First-principles data

WMoSTe3 (C2/m), sheet, 2 layers by rVV10 => ⟨dNN⟩ 2.603 Å, thickness between the outermost atoms 11.06 Å, mean interlayer distance 7.181 Å
MoGeSi(100) slab (I4mm), 6.6 Å film by PBE => ⟨dNN⟩ 2.579 Å, slab thickness between the outermost nuclei 5.095 Å, shortest interatomic distance d_min 2.531 Å
WMo, (010) film, about 9 Å thick ({110} on the underlying cubic axes), with Nb for the outermost Mo by PBEsol => ⟨dNN⟩ 2.671 Å, thickness between the outermost atoms 6.757 Å
Pb2SnSe2Te(110) slab (I4/mmm), 6.1 Å film by LDA => ⟨dNN⟩ 2.798 Å, slab thickness between the outermost nuclei 3.275 Å, shortest interatomic distance d_min 2.757 Å
NbFeSb (F-43m), (110) surface, 12.6 Å film by r2SCAN (remark: doubtful) => ⟨dNN⟩ 2.471 Å, slab thickness between the outermost nuclei 10.85 Å, shortest interatomic distance d_min 2.340 Å
ordered CdSe0.2Te0.8(11-20) slab (R3m), 6.8 Å film by PBEsol => ⟨dNN⟩ 2.719 Å, slab thickness between the outermost nuclei 5.020 Å, shortest interatomic distance d_min 2.580 Å
ordered PtGe0.5Si0.5(010) slab (P21/m), 5.5 Å film by PBE => ⟨dNN⟩ 2.426 Å, slab thickness between the outermost nuclei 3.898 Å, shortest interatomic distance d_min 2.377 Å
HfSiC2 (R3m), (11-20) surface, 6.6 Å film by PBEsol => ⟨dNN⟩ 1.919 Å, slab thickness between the outermost nuclei 5.253 Å, shortest interatomic distance d_min 1.819 Å
CoAg(11-20) slab (P-6m2), 5.4 Å film by PBE => ⟨dNN⟩ 2.458 Å, slab thickness between the outermost nuclei 4.382 Å, shortest interatomic distance d_min 2.241 Å
ThCr2Si2-type BaRu2As2(101) slab (I4/mmm), 4.0 Å film by PBE => ⟨dNN⟩ 2.621 Å, slab thickness between the outermost nuclei 2.949 Å, shortest interatomic distance d_min 2.371 Å
MnS2(001) slab (Pa-3), 5.4 Å film by PBEsol => ⟨dNN⟩ 2.210 Å, slab thickness between the outermost nuclei 4.245 Å, shortest interatomic distance d_min 2.207 Å
ilmenite-type ZnSnO3(0001) slab, 9.5 Å film by PBE => ⟨dNN⟩ 2.002 Å, slab thickness between the outermost nuclei 7.445 Å, shortest interatomic distance d_min 1.914 Å
ordered Ga0.4Al0.6Sb0.8As0.2(11-20) slab (R3m), 8.7 Å film by PBE => ⟨dNN⟩ 2.617 Å, slab thickness between the outermost nuclei 7.302 Å, shortest interatomic distance d_min 2.448 Å
TiSi2-type TiGe2(100) slab, 6.2 Å film by PBEsol => ⟨dNN⟩ 2.546 Å, slab thickness between the outermost nuclei 5.054 Å, shortest interatomic distance d_min 2.509 Å
KNa2SbS4 (I-42m), (001) surface, 3.9 Å film by PBEsol => ⟨dNN⟩ 2.585 Å, slab thickness between the outermost nuclei 2.387 Å, shortest interatomic distance d_min 2.362 Å
MgCdZnO3(010) slab (Cm), 5.0 Å film by PBEsol => ⟨dNN⟩ 1.926 Å, slab thickness between the outermost nuclei 3.434 Å, shortest interatomic distance d_min 1.836 Å